Calculations on TiMo11 (Cmmm, orthorhombic) with DFT-r2SCAN yield a mean density of states in a window of roughly ±0.4 eV centred on EF of 0.535 states/eV per atom. Calculations on Cs2SrSn2Se4 (C2/m, monoclinic) with r2SCAN+D3(BJ)-ATM yield a calculated band gap of 1.02 eV. With BEEF-vdW, we obtain for the BaAgSF(100) surface (P4/nmm, tetragonal) (16.8 Å thin film) (remark: doubtful: it includes the strain energy of another functional's geometry) a γ_surf of 0.64 J m⁻². Calculations on a neutral missing Ti atom in TiGeO4 (Pmc21, orthorhombic) (simulation box of 24 atoms) with DFT-PBEsol yield a net μ_spin per cell of 0.000 μB and a highest spin magnetic moment among all atomic sites of 0.580 μB. Calculations on YVSe4 (I41/a, tetragonal) with PET-OMAD-S (machine-learned potential) yield a volume of 24.1 Å³ per atom. With PBEsol+DMFT, we obtain for Ag at the Ni position (site 3 of 5) in Pt3Ni5 (R3m, rhombohedral) (20% Ag-doped) a largest paramagnetic-state d-shell local moment at long times of 0.483 μB and a maximum equal-time d-shell moment of 1.056 μB. Calculations on Mg at the Sc position in Sc4Rh7Ge6 (Im-3m, cubic) (1 out of 8) with DFT-PBEsol yield a ΔE_sub of 1.49 eV. With HSE12s+SOC, we obtain for NbW2SnS8 (P3m1) a mean density of states in a window of roughly ±0.4 eV centred on EF of 0.197 states/eV per atom. Calculations on In at the Sr position in Sr3ScRhO6 (R-3c, rhombohedral) (1 out of 12) with r2SCAN+D3(BJ)-ATM yield a net μ_spin per cell of 1 μB and a highest spin magnetic moment among all atomic sites of 0.209 μB. With DFT-r2SCAN, we obtain for a neutral missing Bi atom in Ba2Bi (I4/mmm, tetragonal) (simulation box of 30 atoms) a mean density of states in a window of roughly ±0.4 eV centred on EF of 0.734 states/eV per atom. Calculations on a neutral missing La atom in LaCu2Al3 (P6/mmm, hexagonal) (72-atom cell, chemical potentials of the pure elements) with DFT-r2SCAN (remark: doubtful) yield a formation enthalpy of 4.24 eV. Calculations on Pb substituting for Si (next to 6 Hf and 2 Si) in HfSi2 (C2/c) (1 in 20) with AM05 yield a mean density of states in a window of roughly ±0.4 eV centred on EF of 0.288 states/eV per atom.